Calculated properties

Calculations on Na₅GeP₃ [P2₁/c, monoclinic] with DFT-r2SCAN yield an effective mass of electrons along the crystallographic b axis of 0.67 m0, an effective electron mass along c* of 0.80 m0 and a me*[100] of 6.1 m0.
With r2SCAN+rVV10, we obtain for NaLi₂SbBr₆ [R3, rhombohedral] an in-plane (ab) electron effective mass of 1.1 m0 and a me* along c of 4.3 m0.
With DFT-r2SCAN, we obtain for tetragonal tungstia [P4/ncc, tetragonal] an in-plane (ab) electron effective mass of 0.21 m0. In experiments on WO3 (P21/c), the electron mass is 0.9 m_e (298 K, approximate value).
Calculations on KTlSnSe₂ [C2/m, monoclinic] with r2SCAN+rVV10 yield an effective mass of electrons along the crystallographic b axis of 0.27 m0, an electron effective mass me* at 8° from c of 0.31 m0 and a CB effective mass me* at 8° from the a* direction of 1.9 m0.
With r2SCAN+rVV10, we obtain for RbK₂TaTe₄ [I4̄2m, tetragonal] an in-plane (ab) electron effective mass of 1.0 m0 and a me* along c of 0.80 m0.
With DFT-r2SCAN, we obtain for CaPt₃O₆ [Cmmm, orthorhombic] a me* along c of 1.5 m0, a me*[100] of 2.1 m0 and an effective mass of electrons along the crystallographic b axis of 4.6 m0.
Calculations on ordered Mg₀.₂Hg₀.₈S [I4̄m2, tetragonal] with r2SCAN+rVV10 yield an in-plane (ab) electron effective mass of 0.073 m0 and a me* along c of 0.10 m0.
With r2SCAN+U, we obtain for CuCoPu₂O₈ [Cmmm, orthorhombic] a me* along c of 1.8 m0 and a me*[100] of 7.4 m0.
Calculations on K₃PmTb₂Se₆ [C2/m, monoclinic] with r2SCAN+rVV10 yield an effective mass of electrons along the crystallographic b axis of 0.46 m0, a me*[100] of 0.46 m0 and an effective electron mass along c* of 0.72 m0.
With r2SCAN+U, we obtain for MgMnTi₂O₆ [R3, rhombohedral] an in-plane (ab) electron effective mass of 5.8 m0 and a me* along c of 18 m0.
Calculations on K₂PtAs₂ [Cmcm, orthorhombic] with r2SCAN+rVV10 yield a me*[100] of 0.26 m0, a me* along c of 2.5 m0 and an effective mass of electrons along the crystallographic b axis of 7.5 m0.
Calculations on NaBeCrSe₃ [Cmcm, orthorhombic] with DFT-r2SCAN yield a me* along c of 0.43 m0 and a me*[100] of 3.2 m0.
With r2SCAN+U, we obtain for LiVO(PO₄)·2H₂O [Cmce, orthorhombic] a me*[100] of 4.7 m0 and an effective mass of electrons along the crystallographic b axis of 6.3 m0.
With r2SCAN+rVV10, we obtain for RbGeP [Cm, monoclinic] an electron effective mass at 12° from the normal to the ab plane of 0.39 m0, an electron m* at 12° relative to the a axis of 0.57 m0 and an effective mass of electrons along the crystallographic b axis of 0.76 m0.
With r2SCAN+rVV10, we obtain for cadmium dichloride [R3̄m, rhombohedral] an in-plane (ab) electron effective mass of 0.37 m0 and a me* along c of 0.42 m0.
With DFT-r2SCAN, we obtain for RbLuP2O7 [P21/c] an electron mass 13° off the [101̄] direction of 0.50 m0, an effective mass of electrons along the crystallographic b axis of 0.52 m0 and an electron mass 6° off the [101] direction of 0.56 m0.
With r2SCAN+U, we obtain for Na2CrMoO4 [P2/m] an effective mass of electrons along the crystallographic b axis of 1.1 m0, an electron mass 12° off the [101̄] direction of 2.0 m0 and an electron mass 10° off the [101] direction of 2.8 m0.
Calculations on Li₂BaSbH [Cmcm, orthorhombic] with DFT-r2SCAN yield a me*[100] of 0.26 m0, an effective mass of electrons along the crystallographic b axis of 0.58 m0 and a me* along c of 0.79 m0.
Calculations on Sr7CaMn5Ti3O24 [Cm] with r2SCAN+U yield a me*[100] of 0.29 m0 and an effective mass of electrons along the crystallographic b axis of 0.31 m0.
Calculations on ZnV3O8 [Cm] with r2SCAN+U yield an effective mass of electrons along the crystallographic b axis of 2.4 m0, an electron m* at 8° relative to the a axis of 5.3 m0 and an electron effective mass at 8° from the normal to the ab plane of 29 m0.
With r2SCAN+rVV10, we obtain for Cs4In2S5 [P-1] an electron effective mass at 7° from the normal to the ab plane of 0.33 m0, an electron mass 4° off the [11̄0] direction of 0.40 m0 and an electron mass 17° off the [110] direction of 0.47 m0.
Calculations on Mg₃IrO₆ [R3̄, rhombohedral] with DFT-r2SCAN yield an in-plane (ab) electron effective mass of 2.5 m0 and a me* along c of 2.3 m0.
Calculations on Cs2LiAsS4 [Cmc21] with r2SCAN+rVV10 yield a me*[100] of 0.37 m0, a me* along c of 5.3 m0 and an effective mass of electrons along the crystallographic b axis of 17 m0.
With r2SCAN+rVV10, we obtain for ordered Ba₃As₁.₅P₀.₅ [P2₁/c, monoclinic] an effective mass of electrons along the crystallographic b axis of 0.31 m0 and an effective electron mass m*e (⊥ to that direction) of 0.28 m0.
With DFT-r2SCAN, we obtain for CsBi(CO₃)₂ [C2/c, monoclinic] an electron mass 2° off the [101̄] direction of 2.5 m0, an electron mass 12° off the [101] direction of 3.2 m0 and an effective mass of electrons along the crystallographic b axis of 4.0 m0.
Calculations on Rb2NaZn2F7 [I4/mmm] with DFT-r2SCAN yield an in-plane (ab) electron effective mass of 0.49 m0 and a me* along c of 0.51 m0.
With r2SCAN+rVV10, we obtain for FrRb₂H₃ [P3̄m1, trigonal] an in-plane (ab) electron effective mass of 0.43 m0 and a me* along c of 0.63 m0.
With DFT-r2SCAN, we obtain for TlZnPdF₆ [Imma, orthorhombic] a me*[100] of 5.4 m0, a me* along c of 7.8 m0 and an effective mass of electrons along the crystallographic b axis of 16 m0.
With r2SCAN+rVV10, we obtain for RbCaSbCl₆ [P312, trigonal] an in-plane (ab) electron effective mass of 1.5 m0 and a me* along c of 1.1 m0.
With DFT-r2SCAN, we obtain for Ca₂PdO₄ [Pbam, orthorhombic] a me* along c of 0.93 m0, a me*[100] of 1.5 m0 and an effective mass of electrons along the crystallographic b axis of 3.4 m0.
With DFT-r2SCAN, we obtain for Sr₄Nb₂O₉ [Immm, orthorhombic] an effective mass of electrons along the crystallographic b axis of 0.60 m0, a me* along c of 1.9 m0 and a me*[100] of 2.0 m0.
Calculations on Rb₂Pd₃S₄ [Fmmm, orthorhombic] with DFT-r2SCAN yield a me*[100] of 0.68 m0, a me* along c of 1.2 m0 and an effective mass of electrons along the crystallographic b axis of 2.0 m0.